| Crystal | Space group | System | Method | Remark | Result |
|---|---|---|---|---|---|
| NiCaCN | P4/nmm | (1 0 0) surface, 5.1-Å-thick slab | DFT (LDA) | doubtful | density of states within about 0.2 eV of the Fermi level 0.467 states/eV per atom |
| Hf2AsP | R-3m | (10-10) surface, 6.4 Å film | DFT (LDA) | - | density of states within about 0.2 eV of the Fermi level 0.530 states/eV per atom |
| Rh6Hf2C | Fm-3m | - | hybrid DFT (HSE06) | - | density of states within about 0.2 eV of the Fermi level 0.531 states/eV per atom |
| NiCo3 | R-3m | (11-20) surface, 4.9-Å-thick slab | r²SCAN+rVV10 | - | density of states within about 0.2 eV of the Fermi level 0.861 states/eV per atom; spin polarisation near the Fermi level -63.01 %; largest spin moment on one atom 2.067 μB |
| Ti3MoC4 | R-3m | (11-20) surface, 6.1 Å film | HSEsol | - | density of states within about 0.2 eV of the Fermi level 0.317 states/eV per atom |
| Sn3NiPd2La3 | P-62m | (10-10) surface, 6.6-Å-thick slab | hybrid DFT (HSE06) | - | density of states within about 0.2 eV of the Fermi level 0.596 states/eV per atom |
| Sr2N2F | C2/c | (0 1 0) surface, 8.4-Å-thick slab | DFT (PBEsol) | - | density of states within about 0.2 eV of the Fermi level 0.578 states/eV per atom |
| W8V | I4/mmm | (1 1 0) surface, 13.3-Å-thick slab | hybrid DFT (HSE06) | doubtful | density of states within about 0.2 eV of the Fermi level 0.480 states/eV per atom |
| Ir8Nb | I4/mmm | (1 1 0) surface, 11.6-Å-thick slab | DFT (r2SCAN) | - | density of states within about 0.2 eV of the Fermi level 1.067 states/eV per atom |
| B19 RhMo | - | (1 0 0) surface, 13.1-Å-thick slab | vdW-DF3-opt2 | - | density of states within about 0.2 eV of the Fermi level 0.829 states/eV per atom |
| Pt4CuGa | C2/m | - | vdW-DF2 | - | density of states within about 0.2 eV of the Fermi level 0.463 states/eV per atom |
| La2C2O | C2/c | - | hybrid DFT (HSE06) | - | density of states within about 0.2 eV of the Fermi level 0.252 states/eV per atom |
| Nb2Cu | I4/mcm | - | v2-sregTM | - | density of states within about 0.2 eV of the Fermi level 0.888 states/eV per atom |
| ZnMg5 | P-6m2 | (11-20) surface, 7.8-Å-thick slab | DFT (PBEsol) | - | density of states within about 0.2 eV of the Fermi level 0.474 states/eV per atom |
| AlInZr2 | P4/mmm | (1 1 0) surface, 4.3-Å-thick slab | hybrid DFT (HSE06) | - | density of states within about 0.2 eV of the Fermi level 1.283 states/eV per atom |
| LaRh2P2 | P4/nmm | (100) surface, 12.5 Å film | HISS | - | density of states within about 0.2 eV of the Fermi level 0.224 states/eV per atom |